Simulation summary

At the HSE06-D3(BJ)//r²SCAN+rVV10 with a ωB97M-V cluster correction level, the etch step (*Si)SiF3 + HF(g) → *SiH + SiF4(g) (HF breaking the last Si-Si back bond; once the site has reacted with 2 HF) on Si(110) with a single hydrogen atom chemisorbed on each first-layer silicon atom (A_cell = 1.25 nm²) (remark: r2SCAN+rVV10 missed its lab check on barriers; may include the relief of strain in an etched pit) shows a backward barrier from the surface-bound products of 4.43 eV.